HfZrO4 in P-1, Ti on Hf's site, an ordered alloy by HSE06 (remark: this method missed its lab check on levels) -> emission width at 300 K (hole capture at charge -1) 0.67 eV
normal spinel MgAl2O4, iron at the magnesium position by DD-RSH-CAM (remark: this method missed its lab check on levels) -> emission width at 300 K (hole capture at charge 0) 0.84 eV
monoclinic As2Se3 in P2_1/c, No. 14, tungsten in an interstitial position by DD-RSH-CAM (remark: a lower state may be missing; this method missed its lab check on levels) -> emission width at 300 K (electron capture at charge +1) 0.22 eV
4H-SiC, cadmium at the carbon position, at the 2b Wyckoff position with 4 Si nearest neighbours, average distance 1.88 Å by DD-RSH-CAM -> emission width at 300 K (electron capture at charge +2) 0.33 eV
rock-salt MgO, cerium at the magnesium position by DD-RSH-CAM (remark: not checked against measurements) -> emission width at 300 K (hole capture at charge +1) 0.82 eV
monoclinic ZrO2 in P2_1/c, No. 14, sodium in an interstitial position by DD-RSH-CAM (remark: a lower state may be missing; this method missed its lab check on levels) -> emission width at 300 K (hole capture at charge 0) 0.60 eV
zinc-blende AlP, ruthenium at the aluminum position by DD-RSH-CAM -> emission width at 300 K (electron capture at charge +1) 0.30 eV
baddeleyite-type HfO2, chromium in an interstitial position by HSE06 (remark: a lower state may be missing; this method missed its lab check on levels) -> emission width at 300 K (electron capture at charge +3) 0.77 eV
wurtzite AlN in P6_3mc, No. 186, iron in an interstitial position by DD-RSH-CAM (remark: a lower state may be missing; this method missed its lab check on levels) -> emission width at 300 K (electron capture at charge +2) 0.64 eV
rhombohedral ZnInGaO4 in R3m, No. 160, iron at the gallium position by HSE06 (remark: this method missed its lab check on levels) -> emission width at 300 K (electron capture at charge +1) 0.71 eV
zinc-blende ZnSe in F-43m, No. 216, germanium at the zinc position by HSE06 (remark: a charge may not be stable) -> emission width at 300 K (hole capture at charge 0) 0.37 eV
tetragonal PbTiO3 in P4mm, No. 99, tantalum at the lead position by DD-RSH-CAM -> emission width at 300 K (hole capture at charge +2) 0.62 eV
sinoite (Si2ON2), manganese at the silicon position by HSE06 (remark: this method missed its lab check on levels) -> emission width at 300 K (hole capture at charge -2) 0.76 eV
monoclinic InAl7N8 in Cm, No. 8, ruthenium in an interstitial position, chemically ordered alloy by HSE06 (remark: a lower state may be missing; this method missed its lab check on levels) -> emission width at 300 K (hole capture at charge +1) 0.69 eV
alpha-quartz GeO2, chromium at the germanium position by HSE06 (remark: this method missed its lab check on levels) -> emission width at 300 K (electron capture at charge +1) 0.81 eV
wurtzite GaN in P6_3mc, No. 186, zinc at the gallium position by HSE06 (remark: not checked against measurements) -> emission width at 300 K (electron capture at charge 0) 0.38 eV
alpha-Ga2O3, chromium at the gallium position by DD-RSH-CAM (remark: this method missed its lab check on levels) -> emission width at 300 K (electron capture at charge +1) 0.78 eV
rutile SnO2 in P42/mnm, Al on Sn's site by HSE06 (remark: a charge may not be stable; not checked against measurements) -> emission width at 300 K (electron capture at charge 0) 0.68 eV
monoclinic ScAl7N8 in Cm, No. 8, phosphorus at the aluminum position, ordered alloy, Wyckoff position 2a, coordinated by 4 N at an average distance of 1.91 Å by HSE06 (remark: a charge may not be stable) -> emission width at 300 K (hole capture at charge -1) 0.76 eV
WO3 in P21/c, Ru on W's site by DD-RSH-CAM -> emission width at 300 K (electron capture at charge 0) 0.71 eV
rhombohedral AlF3, zirconium at the aluminum position by DD-RSH-CAM (remark: this method missed its lab check on levels) -> emission width at 300 K (hole capture at charge 0) 0.88 eV
2H-MoS2, bromine at the sulfur position by DD-RSH-CAM (remark: this method missed its lab check on levels) -> emission width at 300 K (hole capture at charge 0) 0.25 eV
cubic ZnTe, germanium at the zinc position by DD-RSH-CAM -> emission width at 300 K (electron capture at charge +1) 0.33 eV
zinc-blende GaP in F-43m, Cr on Ga's site by HSE06 (remark: this method missed its lab check on levels) -> emission width at 300 K (electron capture at charge 0) 0.24 eV
rhombohedral BaTiO3 in R3m, Fe on Ba's site by DD-RSH-CAM (remark: this method missed its lab check on levels) -> emission width at 300 K (hole capture at charge 0) 0.69 eV